crystal  case  theory  remark  In-As distance (bond to the leaving group) [Å]  magnitude of the imaginary frequency [cm-1]
third transition state in the aqueous oxidation of the In-As bond of In(OH)2(H2O)-AsH2 (a cluster model of InAs) by H2O2 with H3O⁺  3 further explicit waters, etchant at 1 mol/L, its parts already together, multistep oxidation; at this point: In-As breaks  B3LYP-D4/C-PCM  the vibrations don't confirm a saddle  3.952  28